First-principles data

solution-phase reaction CH$_{3}$C(O)OOH + Ge(GeH$_{3}$)$_{3}$(SiH$_{2}$OH) → CH$_{3}$COOH + Ge(GeH$_{3}$)$_{3}$(OSiH$_{2}$OH) (solvent: water), purely implicit solvation in pure water, undissociated molecules at 1 M; LC-ωPBE-D3(BJ)/SMD//B3LYP-D4 (remark: checked against only a few measurements); Gibbs energy of reaction at 25 °C -436.0 kJ/mol
solution-phase reaction Br$_{2}$ + Ge(OH)$_{2}$(SiH$_{3}$)$_{2}$ → GeBr(OH)$_{2}$(SiH$_{3}$) + SiH$_{3}$Br (solvent: water), purely implicit solvation in pure water, undissociated molecules at 1 M; DLPNO-CCSD(T)/CBS//B3LYP-D4 plus ωB97M-V/SMD solvation (remark: checked against only a few measurements); Gibbs energy of reaction at 25 °C -269.2 kJ/mol
the aqueous reaction Si(OH)(NH2)2(NHSiH3) + H2SO4 → SiH3(NH2) + Si(OH)(NH2)2(OS(O)2(OH)), undissociated molecules at 1 mol/L in pure water, no explicit solvent; DLPNO-CCSD(T)/CBS//B3LYP-D4 plus ωB97M-V/SMD solvation (remark: checked against only a few measurements); Gibbs energy of reaction at 25 °C -101.6 kJ/mol
solution-phase reaction CH$_{3}$C(O)OOH + SiHF$_{2}$(OH) → CH$_{3}$COOH + SiF$_{2}$(OH)$_{2}$ (solvent: water), purely implicit solvation in pure water, undissociated molecules at 1 M; r2SCAN-D4/SMD//B3LYP-D4 (remark: checked against only a few measurements); Gibbs energy of reaction at 25 °C -436.9 kJ/mol
solution-phase reaction CH$_{3}$C(O)OOH + GeF$_{2}$(GeH$_{3}$)$_{2}$ → CH$_{3}$COOH + GeF$_{2}$(GeH$_{3}$)(OGeH$_{3}$) (solvent: water), purely implicit solvation in pure water, undissociated molecules at 1 M; ωB97M-V/SMD//B3LYP-D4 (remark: checked against only a few measurements); Gibbs energy of reaction at 25 °C -379.0 kJ/mol; electronic energy of reaction -385.6 kJ/mol
aqueous reaction HOOCCOOH + Hf(OH)3(OHf(OH)3) → Hf(OH)3(OC(O)(C(O)(OH))) + Hf(OH)4, purely implicit solvation in pure water, undissociated molecules at 1 M; r2SCAN-D4/SMD//B3LYP-D4 (remark: checked against only a few measurements); Gibbs energy of reaction at 25 °C -1.6 kJ/mol
the aqueous reaction Si(OH)2(NH2)2 + H3PO4 → NH3 + Si(OH)2(NH2)(OP(O)(OH)2), undissociated molecules at 1 mol/L in pure water, no explicit solvent; ωB97M-V/C-PCM//B3LYP-D4 (remark: checked against only a few measurements); Gibbs energy of reaction at 25 °C -48.9 kJ/mol
the aqueous reaction H2SO4 + Ga(OH)2(AsH2)(H2O) → S(O)2(OH)(OGa(OH)2(H2O)) + AsH3, undissociated molecules at 1 mol/L in pure water, no explicit solvent; ωB97M-V/C-PCM//B3LYP-D4 (remark: checked against only a few measurements); Gibbs energy of reaction at 25 °C -43.3 kJ/mol
aqueous HF + Zr(OH)$_{3}$(OSi(OH)$_{3}$) reaction that gives Si(OH)$_{4}$ + ZrF(OH)$_{3}$, purely implicit solvation in pure water, undissociated molecules at 1 M; DLPNO-CCSD(T)/CBS//B3LYP-D4 plus ωB97M-V/SMD solvation (remark: checked against only a few measurements; the continuum hydrates HF too weakly); Gibbs energy of reaction at 25 °C -38.0 kJ/mol
solution-phase reaction HF + SiF(OH)(OSiH$_{3}$)$_{2}$ → SiH$_{3}$(OH) + SiF$_{2}$(OH)(OSiH$_{3}$) (solvent: water), purely implicit solvation in pure water, undissociated molecules at 1 M; DLPNO-CCSD(T)/CBS//B3LYP-D4 plus ωB97M-V/SMD solvation (remark: checked against only a few measurements; the continuum hydrates HF too weakly); Gibbs energy of reaction at 25 °C -21.5 kJ/mol
the aqueous reaction HF + H2F2O2Si2 (SMILES F[Si]1(F)O[SiH2]O1) → SiF3(OSiH2OH), undissociated molecules at 1 mol/L in pure water, no explicit solvent; ωB97M-V/C-PCM//B3LYP-D4 (remark: checked against only a few measurements); Gibbs energy of reaction at 25 °C -126.9 kJ/mol
aqueous reaction Si(OH)2(OSiH3)(C(CH3)3) + H2O → Si(OH)3(C(CH3)3) + SiH3(OH), purely implicit solvation in pure water, undissociated molecules at 1 M; LC-ωPBE-D3(BJ)/SMD//B3LYP-D4 (remark: checked against only a few measurements); Gibbs energy of reaction at 25 °C 8.9 kJ/mol
the aqueous reaction HF + H16Si10 (SMILES [SiH2]1[SiH]2[SiH2][SiH]3[SiH2][SiH]1[SiH2][SiH]([SiH2]2)[SiH2]3) → H15FSi10 (SMILES F[Si]12[SiH2][SiH]3[SiH2][SiH]([SiH2][SiH]([SiH2]3)[SiH2]1)[SiH2]2) + H2, undissociated molecules at 1 mol/L in pure water, no explicit solvent; ωB97M-V/SMD//B3LYP-D4 (remark: checked against only a few measurements; the continuum hydrates HF too weakly); Gibbs energy of reaction at 25 °C -69.2 kJ/mol; electronic energy of reaction -64.9 kJ/mol
the aqueous reaction HCl + Ge(OH)3(NHGe(OH)3) → Ge(OH)3(NH2) + GeCl(OH)3, undissociated molecules at 1 mol/L in pure water, no explicit solvent; DLPNO-CCSD(T)/CBS//B3LYP-D4 plus ωB97M-V/SMD solvation (remark: checked against only a few measurements); Gibbs energy of reaction at 25 °C -45.7 kJ/mol
step [B(OH)$_{4}$]⁻ + H$_{2}$O$_{2}$ → [B(OH)$_{3}$(OOH)]⁻ + H$_{2}$O in aqueous medium, purely implicit solvation in pure water, undissociated molecules at 1 M; ωB97M-V/SMD//B3LYP-D4 (remark: checked against only a few measurements); Gibbs energy of reaction at 25 °C -12.8 kJ/mol; electronic energy of reaction -23.8 kJ/mol
the aqueous reaction HF + SiH(OH)2(SiH3) → SiF(OH)2(SiH3) + H2, undissociated molecules at 1 mol/L in pure water, no explicit solvent; ωB97M-V/SMD//B3LYP-D4 (remark: checked against only a few measurements; the continuum hydrates HF too weakly); Gibbs energy of reaction at 25 °C -126.9 kJ/mol; electronic energy of reaction -123.4 kJ/mol